Ge1 Mg2 O6 Ti1 (R3, no. 146), temperature: 300 by HSE06 → lattice contribution to the thermal conductivity at 300 K, maximum over all directions (Boltzmann transport, HSE06) 10.49 W/m-K, directionally averaged lattice thermal conductivity κL of the isotopically pure crystal at 300 K from the HSE06 phonon BTE 10.31 W/m-K, τ_4ph⁻¹/τ_tot⁻¹ for heat-carrying phonons at T = 300 K (HSE06, Boltzmann equation) 3.7 %, cutoff MFP giving half of the total lattice thermal conductivity at 300 K by the BTE with the HSE06 hybrid functional 51.7 nm, a-axis lattice thermal conductivity at 300 K (BTE, HSE06) 10.49 W/m-K, phononic thermal conductivity κph parallel to the crystallographic b axis at 300 K from the BTE at the HSE06 level 10.49 W/m-K
Hf2 Lu1 Mg1 N4 (Imma, no. 74), (001) slab by r2SCAN → E_surf 1.5 J m⁻²
N2 W1 Zr2 (I4/mmm, no. 139), (001) slab by r2SCAN → E_surf 1.5 J m⁻²
HfSe2S (P21/m) by r2SCAN+rVV10, without spin-orbit coupling → me* 0.31 m₀
Cs2 In2 O3 (R32, no. 155) by r2SCAN+rVV10 → max. AOFM for longitudinal acoustic waves 31.68 10⁻¹⁵ s³/kg, maximum Brillouin figure of merit n⁷p²/(ρv) 232.4 10⁻⁹ m² s/kg, orientation-averaged dn/dp -5.44 10⁻³ per GPa, maximum stress-optic coefficient 21.1 per TPa
Fe3Ge (Pm-3m), (221) surface by r2SCAN → E_surf 2.0 J m⁻²
B4 O1 Sc2 Ti1 (R-3m, no. 166) by r2SCAN → magnetic moment per atom 0.0 μB/atom
Hf4 Sb3 Te5 (Pmm2, no. 25) by r2SCAN → average volume per atom 26 Å^3/atom
Y4ZrRh2N (C2/c), (30-1) surface by PBEsol → WF 3.2 eV
Zn2Pt2GeO8 (C2/m) by r2SCAN → theoretical density 8.21 g/cm3, ΔE vs. competing phases 88 meV atom⁻¹, atomization energy per atom 4.29 eV per atom
O4 W1 Zr1 (I41/amd, no. 141) by Boltzmann equation in r2SCAN+U → relative contribution of phonon coherences to the lattice thermal conductivity at 300 K (BTE, r2SCAN+U) 7.70 %, mean relative phonon linewidth at 300 K (BTE, r2SCAN+U) 2.43 %
Ni2 Ta1 Te2 (P-3m1, no. 164) by r2SCAN → enthalpy of formation -0.2 eV per atom
Pt3IrS8 (P2/m) by HSE06 → computed band gap Eg 0.5 eV
Sr3PbO4 (R3m), carriers: holes by HSE06 without spin-orbit coupling, at 300 K → non-SOC HSE06 hole DOS mass 0.34 m₀
ordered Ba2AuAs0.25P0.75 (Pm-3m, no. 221), temperature: 600, bands: hse06, carriers: holes, doping: 19 by AMSET without the carriers' screening of phonons (r2SCAN's bands fitted to HSE06's, with spin-orbit coupling) → p-type Seebeck coefficient S (10¹⁹ cm⁻³, 600 K, AMSET) 439 μV/K, p-type PF_max (AMSET, 600 K) 81.5 μW/(cm K²), maximum p-type power factor along the best axis at 600 K from AMSET 81.5 μW/(cm K²), ratio of the maximum p-type power factor along the best axis to the worst-axis power factor at the same carrier concentration (AMSET, 600 K) 1.0, maximum p-type thermoelectric figure of merit at 600 K (assumed κL) 1.24
Bi1 La1 S3 (P21/c, no. 14) by r2SCAN → average volume per atom 28 Å^3/atom
wurtzite SiC by Boltzmann equation in r2SCAN → wave-like tunneling fraction of the lattice thermal conductivity at 300 K calculated with r2SCAN 0.00 %, lattice thermal conductivity anisotropy ratio κ_max/κ_min at 300 K (BTE, r2SCAN) 1.17, lowest directional κL at 300 K (r2SCAN, phonon BTE) 428.99 W/m-K, mean relative phonon linewidth at 300 K (r2SCAN) 0.1 %, average κL at 300 K (BTE, r2SCAN) 477.40 W/m-K [experiment: SiC (4H, P63mc): thermal conductivity 4.9 W/(cm K) (300 K)]
KVWO6 (P212121) by r2SCAN → magnetic moment per atom 0.0 μB/atom
CsLiZn2Te3 (P42/mmc), (112) surface by r2SCAN+rVV10 → E_surf 0.3 J m⁻²
K1 Mn7 O12 (Im-3, no. 204) by r2SCAN → magnetic moment per atom 1.3 μB/atom
Nb1 S4 Tc1 (Pmma, no. 51) by HSE06+D3 → enthalpy of formation -1.1 eV per atom
CsTl2LaSeS2 (P21/m) by r2SCAN+rVV10 → magnetic moment per atom 0.0 μB/atom
La1 Mn2 N1 Te2 (Pmmn, no. 59) by r2SCAN → max. atomic moment 3.54 μB, μ0M 0.00 T, magnetic energy difference ΔE = E_other − EFM (lowest-energy other order) -262 meV per magnetic atom
KAg3Au2 (P6/mmm) by r2SCAN → enthalpy of formation -0.1 eV per atom
Ru1 Si1 Ta1 (Pnma, no. 62) by r2SCAN → width of the hyperbolic energy window 0.00 eV, metric chroma (C*) 2, lightness L* 78, CIELAB a* -1, yellowness (b*) 2, smallest eigenvalue of the plasma frequency tensor 2.59 eV
ordered Hf0.5Zr0.5PtGe (P-4m2, no. 115), (100) slab by r2SCAN (remark: may be polar) → E_surf 2.1 J m⁻²
Al3 Ge3 Y1 (R-3, no. 148) by Meep, on r2SCAN → image contrast of the mask's dense lines 91.6 %, mask-induced best-focus difference between two pitches 14.8 nm
Cu11 Ge1 Se16 Zn4 (R3m, no. 160) by r2SCAN → lowest plasma frequency ωp along any direction 1.40 eV, maximum directional plasma frequency ωp,max 2.25 eV, ωp,a 2.25 eV, plasma frequency for light polarized along b 2.25 eV, ħω_p,c 1.40 eV, root-mean-square band velocity at EF 2.26 10⁵ m/s
Al2 Bi1 O12 Rb1 Ti2 Y2 (Cm, no. 8) by DD-RSH-CAM with spin-orbit coupling → computed DD-RSH-CAM Eg(min. direct) − Eg(fundamental) 0.05 eV
Co2 Lu1 Si2 (Pbcm, no. 57) by r2SCAN → average volume per atom 13 Å^3/atom
Bi1 Ir6 Sn5 (P-6, no. 174) by r2SCAN → average volume per atom 20 Å^3/atom
AlB2-type ScB2 (P6/mmm, no. 191), (11-22) slab by r2SCAN → WF 3.7 eV [experiment: ScB2 (P6/mmm): work function 2.9 eV (Richardson constant 4.6 A/cm2K2)]